DFT results

## Au3Ca2Sr(110) in #123, thickness t = 5.1 Å
r²SCAN results
computed band gap: 0.00 eV

## AlMgNi2(110) in #123, thickness t = 8.1 Å
LDA results
computed band gap: 0.00 eV

## AlInS3 in #161
HSE results
computed band gap: 2.58 eV

## AlGa4N3P2 in #5
vdW-DF3-opt2 results
computed band gap: 1.31 eV